Simulation summary

| crystal | symmetry | case | functional | remark | result |
|---|---|---|---|---|---|
| cubic ruthenium monoaluminide (RuAl) | No. 221 | free-standing (110) slab, 0.21 nm thick,, 1-atom-thick layer | RPBE on rescaled r2SCAN geometries | not checked against measurements | excess energy with respect to bulk at 0 K 1.636 eV per atom; excess energy per unit nominal surface area at 0 K 2.03 J m-2 |
| α-cristobalite SiO$_{2}$(101), θ(F) = 4.9 nm⁻² | - | ligand transfer F* + HCl → Cl* + HF, which hands Cl to a top Si atom (originally bonded to 3 O and 1 F), 1.63 nm² slab cell | rev-vdW-DF2//r2SCAN+rVV10 | not checked against measurements | adsorption energy E$_{ads}$ prior to reaction, with negative values for exothermic adsorption -0.17 eV; reaction energy from the separated reactants to the separated products 0.48 eV; ΔE from separated reactants to adsorbed products, prior to desorption 0.31 eV; product desorption energy 0.17 eV |
| the gas-phase reaction AsH2(SiH3) → AsH2 + SiH3 | - | - | r2SCAN-D4//PBE0-D3(BJ) | - | bond dissociation enthalpy at 298 K 258.1 kJ/mol |
| tetragonal hafnium dioxide (HfO$_{2}$) | No. 137 | As-on-O substitution | HSE06 hybrid DFT | an unsure finite-size correction; the host's gap may be too narrow; not checked against measurements | E(+7/+5) - E$_{VBM}$ 3.23 eV; E$_{CBM}$ - E(+7/+5) 3.08 eV |
| amorphous Ga2O3 | - | O atom (of a hydroxyl; neighbours Ga at 1.85 Å (which has 4 O), Ga at 1.94 Å (5 O); H at 1.008 Å; 1.01 Å from the defect) at interstitial H (charge +1; as a hydroxyl; nearest metals Ga at 2.2 Å, Ga at 2.3 Å, Ga at 2.6 Å, Ga at 2.9 Å and Ga at 2.9 Å), 1 eV broadening, energy scale calibrated to ZnO's measured peak | r2SCAN with half a core hole | such values missed their lab check; a learned potential made the glass; includes a lasting rearrangement of the glass | O K-edge absorption onset at a cross section of 0.25 Mb 534.01 eV; O K-edge absorption centroid position in the 528–548 eV window 540.85 eV; X-ray absorption peak energy E$_{p}$ (O K edge, 1st of 2 peaks) 537.6 eV; photon energy of O K-edge absorption peak 2 of 2 541.4 eV |
| amorphous InGaZnO4 (cooled at 270 K/ps) | - | O atom (bonded to 1 In, 1 Ga and 2 Zn; 3.10 Å from the defect) at an O vacancy (charge 0; the missing O was bonded to 2 In and 2 Zn; nearest metals In at 1.4 Å, Zn at 2.0 Å, Zn at 2.0 Å, Zn at 3.3 Å and Ga at 3.3 Å) | r2SCAN meta-GGA | not checked against measurements; a learned potential made the glass; the structure isn't a minimum in HSE06; includes a lasting rearrangement of the glass; with the core hole its sign may differ | initial-state oxygen 1s core-electron binding energy minus its mean value in the film without defects 0.01 eV; initial-state O 1s core-level shift (CLS) from the same atom's binding energy in the pristine structure -0.03 eV |
| gaseous MoCl3(NEtMe) | - | name: trichloro(ethylmethylamido)molybdenum | ωB97X-D3(BJ) | - | max. bond angle Cl-Mo-N 114 deg |
| amorphous Si$_{3}$N$_{4}$, surface groups: 4.3 NH$_{2}$/nm² + 4.3 NH/nm² | - | reaction N-H* + Mo(NtBu)2(NMe2)2 → N-Mo(NtBu)2(NMe2)* + HNMe2 (Mo(NtBu)2(NMe2)2 = bis(tert-butylimido)bis(dimethylamido)molybdenum) at a full inhibitor layer of acetic acid (bound by AcOH + NH2* → C2H3O2* + NH3; 4.3 per nm²), in-plane cell area 1.16 nm² | ωB97M-V//r2SCAN+rVV10 | not checked against measurements; its edge-sharing tetrahedra may be unusually reactive; one patch of a glass that a learned potential made; the slab has a lower form | adsorbed-product state energy with respect to the isolated reactants 0.57 eV; reaction energy from the separated reactants to the separated products 0.03 eV |